Zn<sub>3</sub>PdPt<sub>2</sub>Zr<sub>3</sub> (space group P-62m), (10-10) surface plane, 6.2 Å thick film by DFT-r2SCAN => WF 3.84 eV
ZnCo<sub>2</sub>Y<sub>2</sub> (space group Immm), (100) surface plane, 4.0 Å thick film by DFT-PBEsol => WF 3.19 eV
TiPd8 (space group I4/mmm), (001) surface, 7.7 Å film by BLYP => WF 4.46 eV
Rh<sub>4</sub>Ir<sub>5</sub> (space group I4/mmm), (100) surface plane, 8.1 Å thick film by HISS => WF 4.37 eV
PdIrHf<sub>2</sub>, (001) thin film, slab thickness of about 9 Å, indexed in the ordered cell, Ir atoms nearest the surface replaced with Ni by DFT-PBEsol => WF 3.95 eV
PdIrNb<sub>2</sub>, (110) thin film, about 8 Å thick, with vanadium in place of the outermost niobium by DFT-HSE06 => WF 4.37 eV
ordered Zr<sub>0.5</sub>Ti<sub>1.5</sub>CS (space group P3m1), (11-20) surface plane, 8.1 Å thick film by DFT-r2SCAN => WF 3.61 eV
In<sub>4</sub>Rh<sub>3</sub> (space group R-3m), (10-11) surface plane, 11.5 Å thick film by DFT-r2SCAN => WF 4.18 eV
RuLa<sub>5</sub>Te<sub>4</sub> (space group I4/m), (001) surface plane, 9.6 Å thick film by DFT-r2SCAN => WF 3.24 eV
Sb<sub>3</sub>Te<sub>2</sub>Se<sub>2</sub> (space group C2/m), (010) surface plane, 10.7 Å thick film by HISS (remark: doubtful) => WF 4.57 eV
Ni<sub>2</sub>CoSe<sub>4</sub> (space group C2/m), (010) surface plane, 5.4 Å thick film by DFT-PBEsol => WF 5.10 eV
Mg<sub>5</sub>Sb (space group Cmmm), (100) surface plane, 6.6 Å thick film by BEEF-vdW => WF 3.98 eV
Mg6Sn5Bi (space group Immm), (001) surface, 21.7 Å film by DFT (LDA) => WF 4.08 eV
CuPd6AuSn4 (space group P-3m1), (10-10) surface, 7.8 Å film by HSEsol => WF 4.63 eV
Sn<sub>3</sub>FeLa (space group I4mm), (100) surface plane, 9.3 Å thick film by DFT-PBEsol => WF 4.03 eV
SnAlZn<sub>2</sub>Ba (space group I4mm), (100) surface plane, 6.9 Å thick film by DFT-HSE06 => WF 3.55 eV